Formula, Symmetry, Theory, Magnetic moment [μB per atom]
ilmenite-type MgSiO3, -, r2SCAN0, 0.00
Na2GeSe3, #12, r2SCAN, 0.00
Ba4Fe3HfO12, Cm, HSE06, 0.00
CuFeI4, #82, r2SCAN+rVV10, 0.00
Zn2AuGaO4, R3m, r2SCAN, 0.00
CuNi2Sb2O6(OH)4, #14, r2SCAN, 0.00
RaIn2Te4, Cccm, r2SCAN, 0.00
YZnPO, #166, PBE, 0.00
LiFePt2, #123, r2SCAN, 1.02
CoGeP, #216, r2SCAN, 0.00
NaNiVO5, #2, r2SCAN, 0.00
Co3Fe6Ge3O16, Cm, r2SCAN+U, 0.00
CeIrAl, #62, r2SCAN, 0.13
NiHPO4·H2O, Cmc21, r2SCAN+U, 0.00
Ag2LaO4, #88, PBE, 0.10
TlBaO2I, #63, HSE06, 0.00
Na3InP2, #122, r2SCAN, 0.00
NaCuHfS3, #63, HSEsol, 0.00
SrFeSiO4, #9, r2SCAN+U, 0.00
LiCa3Sn2, #26, PBE, 0.00
CsHgBO3, #15, r2SCAN, 0.00
NbWCl6, #5, r2SCAN+U+rVV10, 0.00
NaBeCl3, #12, r2SCAN0, 0.00
TaC, P63/mmc, r2SCAN+rVV10, 0.00